Compound  Space group  System  Method  Formation energy per atom [eV/atom]
ordered CuI₀.₅Cl₀.₅  #115  -  r2SCAN+rVV10  -0.35
FeHf₂Si₂  #12  -  DFT (PBEsol)  -0.87
Co₃NiCdO₈  #166  -  r2SCAN+U  -1.01
VHgO₃  #62  -  r2SCAN+U  -1.57
Ga₄Ti₂Hf₃  #193  -  r2SCAN meta-GGA  -0.51
BiHgCs  #119  no spin  DFT (PBE)  -0.26
CuLi₃S₂  #167  -  r2SCAN meta-GGA  -1.12
Ir₆Li₂B  #225  -  r2SCAN meta-GGA  -0.09